Computed values

Q: What does DFT (r2SCAN) give for Pd5In2Ga in Pbam?
A: The reflectivity at 450 nm is 50 %, the reflectivity at 550 nm is 56 %, the reflectivity at 633 nm is 62 % and the reflectivity at 650 nm is 63 %.

Task: estimate the DFT (r2SCAN) result for tetragonal ScHfN<sub>2</sub> in P4/mmm, no. 123.
Answer: reflectivity at 450 nm 3 %, reflectivity at 550 nm 80 %, reflectivity at 633 nm 90 % and reflectivity at 650 nm 90 %

Q: What does DFT (r2SCAN) give for orthorhombic Sr<sub>6</sub>In<sub>5</sub>Al in Cmmm, no. 65?
A: The reflectivity at 450 nm is 64 %, the reflectivity at 550 nm is 54 %, the reflectivity at 633 nm is 64 % and the reflectivity at 650 nm is 65 %.

Q: What does DFT (r2SCAN) give for tetragonal Y<sub>2</sub>Ni<sub>3</sub>RuGa<sub>4</sub> in P-4m2, no. 115?
A: The reflectivity at 450 nm is 49 %, the reflectivity at 550 nm is 58 %, the reflectivity at 633 nm is 61 % and the reflectivity at 650 nm is 62 %.

Q: What does DFT (r2SCAN) give for trigonal Ag<sub>7</sub>Al<sub>2</sub> in P-3m1, no. 164?
A: The reflectivity at 450 nm is 43 %, the reflectivity at 550 nm is 82 %, the reflectivity at 633 nm is 94 % and the reflectivity at 650 nm is 94 %.

Task: estimate the DFT (r2SCAN) result for orthorhombic Y<sub>5</sub>In<sub>2</sub>Si<sub>2</sub> in Cmce, no. 64.
Answer: reflectivity at 450 nm 43 %, reflectivity at 550 nm 47 %, reflectivity at 633 nm 50 % and reflectivity at 650 nm 50 %

Task: estimate the DFT (r2SCAN) result for hexagonal Sc<sub>3</sub>Ir<sub>3</sub>Ge<sub>2</sub>Si in P-62m, no. 189.
Answer: reflectivity at 450 nm 40 %, reflectivity at 550 nm 41 %, reflectivity at 633 nm 51 % and reflectivity at 650 nm 53 %

Q: What does DFT (r2SCAN) give for monoclinic Au<sub>3</sub>Sn<sub>2</sub>Bi in P2<sub>1</sub>/m, no. 11?
A: The reflectivity at 450 nm is 81 %, the reflectivity at 550 nm is 82 %, the reflectivity at 633 nm is 82 % and the reflectivity at 650 nm is 83 %.

Task: estimate the DFT (r2SCAN) result for orthorhombic MnFeCoGa in Pmmm, no. 47.
Answer: reflectivity at 450 nm 55 %, reflectivity at 550 nm 54 %, reflectivity at 633 nm 58 % and reflectivity at 650 nm 58 %

Q: What does DFT (r2SCAN) give for La2Rh4InSn3 in P-4m2?
A: The reflectivity at 450 nm is 49 %, the reflectivity at 550 nm is 50 %, the reflectivity at 633 nm is 49 % and the reflectivity at 650 nm is 48 %.

Q: What does DFT (r2SCAN) give for YbPdZn in Pnma?
A: The reflectivity at 450 nm is 58 %, the reflectivity at 550 nm is 61 %, the reflectivity at 633 nm is 61 % and the reflectivity at 650 nm is 61 %.

Q: What does DFT (r2SCAN) give for hexagonal CaZnGa in P-6m2, no. 187?
A: The reflectivity at 450 nm is 45 %, the reflectivity at 550 nm is 60 %, the reflectivity at 633 nm is 73 % and the reflectivity at 650 nm is 73 %.